monoclinic (P21/c) Hf0.5Zr0.5O2 with Sr on 3.12% of the cation sites and compensating vacancies on 1.56% of the O sites, clamped to the polar phase's (111) plane at +3% biaxial strain, in its own lowest orientation, one quasi-random Zr16Hf15SrO63 cell; r2SCAN+rVV10; average Z*_Born(Sr): 2.67 e; average Z*_Born(Hf): 5.17 e; average Z*_Born(Zr): 5.24 e; average Z*_Born(O): -2.60 e
Sr-doped m-HfO2 (P21/c), 6.25 cat% Sr, with 3.12% compensating O vacancies, clamped to the polar phase's (001) plane at 0% biaxial strain, in its own lowest orientation, one quasi-random Hf30Sr2O62 cell; r2SCAN+rVV10; average Z*_Born(Sr): 2.63 e; average Z*_Born(Hf): 5.08 e; average Z*_Born(O): -2.54 e
Sr-doped m-Hf0.75Zr0.25O2 (P21/c), 3.12 cat% Sr, with 1.56% compensating O vacancies, stress-free, one quasi-random Hf23Zr8SrO63 cell; r2SCAN+rVV10; average Z*_Born(Sr): 2.67 e; average Z*_Born(Hf): 5.14 e; average Z*_Born(Zr): 5.20 e; average Z*_Born(O): -2.58 e
ZrO2:Sr (Pca2₁, 3.12% cation-site substitution, 1.56% of O sites vacant for charge balance), (001) film at -2% biaxial strain, one quasi-random Zr31SrO63 cell; r2SCAN+rVV10; average Z*_Born(Sr): 2.68 e; average Z*_Born(Zr): 5.35 e; average Z*_Born(O): -2.68 e
ZrO2:Sr (Pca2₁, 6.25% cation-site substitution, 3.12% of O sites vacant for charge balance), (001) film at +2% biaxial strain, one quasi-random Zr30Sr2O62 cell; r2SCAN+rVV10; average Z*_Born(Sr): 2.62 e; average Z*_Born(Zr): 5.31 e; average Z*_Born(O): -2.66 e
tetragonal (P42/nmc) ZrO2 with Sr on 6.25% of the cation sites and Mo on 6.25% of the cation sites, stress-free, one quasi-random Zr28Sr2Mo2O64 cell; r2SCAN+rVV10; average Z*_Born(Sr): 2.60 e; average Z*_Born(Zr): 5.46 e; average Z*_Born(Mo): 5.86 e; average Z*_Born(O): -2.65 e
HfO2:Sr (Pca2₁, 3.12% cation-site substitution, 1.56% of O sites vacant for charge balance), (111) film at -3% biaxial strain, one quasi-random Hf31SrO63 cell; r2SCAN+rVV10; average Z*_Born(Sr): 2.68 e; average Z*_Born(Hf): 5.17 e; average Z*_Born(O): -2.59 e